Simulation summary

splitting of H2* into 2 H* on Al-terminated Al3Ta(110) with C precoverage of 10.0 per nm², 1.4 nm² cell | RPBE//rev-vdW-DF2 (remark: not checked against measurements; the surface itself rearranges; the layer rearranges into a lower form than its reference; may include a further rebuilding of the surface; the products may have a lower form, or attract) | Δ_rE for separately adsorbed species -0.57 eV
Si(100)-2×1 with the dangling bond of every dimer atom saturated by one F, etch step (*Si)2(*SiF)SiF → the surface without it + SiF2(g) (SiF2 leaving, with its neighbour's F; doped with As; As in place of a subsurface Si, two bonds from the site), 1.18 nm² cell | RPBE//r2SCAN+rVV10 (remark: r2SCAN+rVV10 missed its lab check on desorption; a state is metallic, and so sensitive to the k-mesh; for the first to leave a perfect terrace; for very heavy doping, and the dopant's effect is uncertain by about 0.1 eV) | rxn energy (to sep. products) 3.14 eV
α-cristobalite SiO2(101) surface with a single-silanol density of 4.9 nm⁻², reaction O-Zr(C5H5)(NMe2)2* + O3 → O-Zr(C5H5)(NMe2)(NMeCH2-OOOH)* (oxidant's insertion; following O-H* + ZrCp(NMe2)3 → O-Zr(C5H5)(NMe2)2* + HNMe2; the grafted Zr is bonded to one O of the surface), 1.63 nm² cell | rev-vdW-DF2//r2SCAN+rVV10 (remark: not checked against measurements) | ΔE_rxn from the separated reactants to the product -2.38 eV
loss of one H atom from adsorbed Ni(CH2CHCH2)2 to the surface, forming Ni(CH2CHCH2)(CH2CHCH)* and H*, on Al-terminated Ni2Al3(10-11) | r2SCAN+rVV10//rev-vdW-DF2 (remark: this method puts whole depositions too far uphill) | Δ_rE for separately adsorbed species -0.81 eV
the reaction Si2H6* → 2 SiH3* on Ru/Si-terminated CsCl-type RuSi(110) precovered with 2.1 tmm per nm², 0.97 nm² cell, tmm: trimethylenemethane | optB88-vdW//rev-vdW-DF2 (remark: not checked against measurements; an adsorbate has partly split; it may split as it lands) | Δ_rE for separately adsorbed species -0.38 eV
NH3* → NH2* + H* on Rh(211) already carrying 9.4 × 10¹⁴ NH/cm², 1.07 nm² cell | optB88-vdW//rev-vdW-DF2 (remark: not checked against measurements) | Δ_rE for separately adsorbed species 0.13 eV
OCCH2CC(O)O(ads) → CH2CC(O)O(ads) + CO(ads) on Ir(100) | RPBE//rev-vdW-DF2 (remark: not checked against measurements) | Δ_rE for separately adsorbed species -0.93 eV
the reaction Cu(iPr-amd)* → Cu* + iPr-amd* on Al/Cu-terminated η2-CuAl(001) (axes b < c < a), iPr-amd: N,N'-diisopropylacetamidinate | rev-vdW-DF2 (remark: this method puts whole depositions too far uphill) | Δ_rE for separately adsorbed species -0.21 eV
Ge(100) 2×1 with both atoms of every dimer bearing one Br, etch step (*Ge)GeBr3 + F(g) → *Ge• + GeBr3F(g) (F• breaking the last Ge-Ge back bond; once the site has reacted with 2 Br2), 1.28 nm² cell | r2SCAN+rVV10 (remark: not checked against measurements; includes the strain of a crowded layer; other bonds change too) | reaction energy at infinite separation of both reactants and products -5.24 eV | ΔE_rxn (separated reactants → adsorbed products, before desorption) -5.65 eV | desorption energy of the volatile product 0.41 eV
H-covered Ge(001)-2×1, reaction GeH3(g) + H* → GeH4(g) (abstraction by a radical) at a surface Sn atom next to Ge, 2.56 nm² cell | rev-vdW-DF2//r2SCAN+rVV10 (remark: not checked against measurements) | E_rxn (separated products vs. separated reactants) -1.01 eV | ΔE_rxn from the separated reactants to the adsorbed products, prior to desorption -1.15 eV | desorption energy of the gas-phase product 0.14 eV
reaction Ni(Me-amd)* → Ni(CH3NC(CH3)NCH2)* + H* on Ni/Si-terminated NiSi(010) (axes b < a < c), Me-amd: N,N'-dimethylacetamidinate | r2SCAN+rVV10//rev-vdW-DF2 (remark: this method puts whole depositions too far uphill) | Δ_rE for separately adsorbed species -0.65 eV
organosilicate glass (SiCOH) with CH3/Si = 1 (Si22C22O33H66 model), reaction Si-O + CH3OH → Si-OCH3 + H-O of one molecule with one Si-O bond, at one 1.63 Å bond picked as typical, with the attacked Si bonded to 3 O and 1 C, and the leaving O to 2 Si at an angle of 148° to the bond | r2SCAN on r2SCAN+rVV10 geometries (remark: the same calculation in r2SCAN+rVV10 missed its lab check on reaction energies; the glass is a bond-switching model) | energy of reaction from the separated gas molecule and glass, negative when energetically favored 0.43 eV
the reaction IrCl(CO)* → IrCl* + CO* on Si-terminated IrSi(011) (axes b < a < c) precovered with 2.5 Cl per nm², 1.57 nm² cell | rev-vdW-DF2 (remark: this method puts whole depositions too far uphill; an adsorbed state may be short-lived) | Δ_rE for separately adsorbed species 0.50 eV
Al(CH3O)I* → AlI* + CH3O* on aluminum-terminated D0₂₃-phase ZrAl3(110) | RPBE//rev-vdW-DF2 (remark: this method puts whole depositions too far uphill) | Δ_rE for separately adsorbed species 0.26 eV
the reaction Ni(tmeda)Cl* + Al(CH3)3Cl* → Ni(tmeda)(CH3)Cl* + Al(CH3)2Cl* on Ni(111), tmeda: tetramethylethylenediamine | RPBE//rev-vdW-DF2 (remark: this method puts whole depositions too far uphill; a bond is so stretched that an adsorbate may be little more than its pieces; a pose with a barely broken bond is lower) | Δ_rE for separately adsorbed species 0.63 eV
bare C-type (bixbyite) Y2O3(111), etch step (*Cl)2(*O)2(*OH)3YCl → the surface without it + YCl3(g) (YCl3 leaving; once the site has reacted with 3 HCl), 1.94 nm² cell | RPBE//r2SCAN+rVV10 (remark: not checked against measurements; it's only for a move to another site) | reaction energy, products adsorbed (before desorption) 0.25 eV
the reaction AlH2(Me-amd)* → AlH2* + Me-amd* on Al/Cu-terminated θ-CuAl2(101), Me-amd: N,N'-dimethylacetamidinate | rev-vdW-DF2 (remark: this method puts whole depositions too far uphill) | Δ_rE for separately adsorbed species 0.29 eV
Hf(NH3)F4(ads) → Hf(NH2)F4(ads) + H(ads) on HfN(100) with mixed Hf/N termination | RPBE//rev-vdW-DF2 (remark: this method puts whole depositions too far uphill) | Δ_rE for separately adsorbed species -1.42 eV
the reaction cyclo[CH2CH2CH2CH2CH2CH2]* → cyclo[CH2CH2CH2CH2CH2CH]* + H* on Si/Ti-terminated C54-TiSi2(131) (axes a < b < c) | rev-vdW-DF2 (remark: not checked against measurements) | Δ_rE for separately adsorbed species 0.24 eV
otherwise hydrogen-covered (110) surface of silicon, reaction Ga(CH3)2* + H* → GaCH3* + CH4(g) (elimination from an adsorbed fragment; the group's CH3 leaves with the other site's H) at two bonded surface atoms (Ge-Ga(CH3)2 and Ge-H), 1.25 nm² cell | r2SCAN+rVV10 (remark: not checked against measurements) | E(separated products) − E(initial state) 0.77 eV | reaction energy to the separated products, at the best site found 0.71 eV | E_adsorbed products − E_reactants, before desorption 0.60 eV | E_des of the gas-phase product 0.17 eV
clean niobium (110) surface, reaction SiH2Cl2 → SiH2Cl* + Cl* (dissociative adsorption), 1.23 nm² cell | r2SCAN+rVV10 (remark: not checked against measurements; other bonds change too) | ΔE_rxn from the separated reactants to the product -5.85 eV
step in which adsorbed TiCl2 and adsorbed H react to give adsorbed TiCl and adsorbed HCl on Si/Ti-terminated Ti5Si3(0001) | optB88-vdW//rev-vdW-DF2 (remark: this method puts whole depositions too far uphill; the program warned about an electronic state) | Δ_rE for separately adsorbed species 3.21 eV
W(C6H6)2(ads) → W(C6H6)(ads) + C6H6(ads) on W(110) | optB88-vdW//rev-vdW-DF2 (remark: this method puts whole depositions too far uphill; an adsorbate's ring lies on the surface, and has nearly left its metal) | Δ_rE for separately adsorbed species -4.17 eV
decomposition of surface-bound Zr(CH3)2 to surface-bound Zr(CH2)(CH3) and H on Si-terminated ZrSi2(021) (c < a < b) | optB88-vdW//rev-vdW-DF2 (remark: this method puts whole depositions too far uphill) | Δ_rE for separately adsorbed species -0.65 eV